Simulation summary

With PBEsol, we obtain for the (110) cubic CoFe surface (space group Pm-3m) (thickness t = 8.0 Å) a surface energy of 2.64 J/m².
With PET-OMat-S (machine-learned potential), we obtain for the (001) beta-FeP$_4$ surface (thickness t = 8.2 Å) a surface energy of 0.84 J/m².
With SCAN, we obtain for the (11-20) surface of BiP (space group R3m) (12.2 Å film) (remark: doubtful: it includes the strain energy of another functional's geometry) a surface energy of 0.48 J/m².
With PBE, we obtain for the (10-10) trigonal Ga$_3$ScAl$_2$N$_6$ surface (space group P31m) (thickness t = 9.8 Å) a surface energy of 1.86 J/m².